Q: What does r²SCAN give for Ca5B3O9F [Cm] (at a pressure of 2 GPa)?
A: The theoretical minimum direct band gap is 5.015 eV.

Q: What does WC give for LaLuCu2O2Se2 [P4mm] (+2% biaxial strain parallel to (100))?
A: The theoretical minimum direct band gap is 0.725 eV.

Q: What does r²SCAN give for ZrTiHf2O8 [Immm]?
A: The theoretical minimum direct band gap is 3.082 eV.

Q: What does HSE06 give for BeCd4S4Se [R3m]?
A: The theoretical minimum direct band gap is 1.910 eV.